P4/mbm Nb3B2(100) on Fm-3m BaF2(110) by r²SCAN+rVV10 (remark: this method failed a lab check: work of separation) => interface separation energy 1.11 J m-2
orthorhombic Mo2C(101)/α-Tl(0001) by r²SCAN+rVV10 => interface separation energy 2.19 J m-2, smallest cross-interface atomic separation 2.66 Å, V_CPD 0.40 eV
Li(110) in contact with CuAl2-type W2B(101) by r²SCAN+rVV10 => work of interfacial separation per unit area 2.56 J m-2, work of adhesion (capped at twice the metal surface energy) 1.10 J m-2, contact angle 0 degrees, interfacial separation 1.69 Å
Fm-3m SrS(100) on I-42d CdSnP2(100) by r²SCAN+rVV10 => interface separation energy 0.31 J m-2, smallest cross-interface atomic separation 3.11 Å, interface dipole (ID) -0.25 eV
hexagonal Cd(10-10)/orthorhombic AuSn4(001) by r²SCAN+rVV10 => interface separation energy 1.16 J m-2, smallest cross-interface atomic separation 2.83 Å, V_CPD -0.19 eV
TiN(001) in contact with fluorite-type CdF2(110) by r²SCAN+rVV10 (remark: this method failed a lab check: a work of adhesion's change between two substrates) => work of interfacial separation per unit area 1.62 J m-2, work of adhesion (capped at twice the metal surface energy) 1.62 J m-2, contact angle 95 degrees
Cu(001) in contact with thortveitite-type Sc2Si2O7(110) by r²SCAN+rVV10 (remark: this method failed a lab check: a work of adhesion's change between two substrates) => work of interfacial separation per unit area 0.79 J m-2, work of adhesion (capped at twice the metal surface energy) 0.79 J m-2, contact angle 127 degrees
CuAu-type NbIr(100)/monoclinic La2Si2O7(011) by r²SCAN+rVV10 (remark: this method failed a lab check: work of separation) => interface separation energy 1.46 J m-2
cubic InSb(100)/cubic MgSe2(100) by r²SCAN+rVV10 => interface separation energy 0.65 J m-2, smallest cross-interface atomic separation 2.80 Å, interface dipole (ID) -0.35 eV
monoclinic Cu6Sn5(100)/cubic BaNbO3(110) by r²SCAN+rVV10 => interface separation energy 1.10 J m-2, smallest cross-interface atomic separation 1.98 Å, V_CPD 1.53 eV
orthorhombic SrHfO3(001)/orthorhombic Sb2Se3(100) by r²SCAN+rVV10 => interface separation energy 0.56 J m-2, smallest cross-interface atomic separation 2.58 Å, interface dipole (ID) -0.08 eV
tetragonal YSi2(103)/hexagonal MoTe2(0001) by r²SCAN+rVV10 (remark: this method failed a lab check: work of separation) => interface separation energy 0.40 J m-2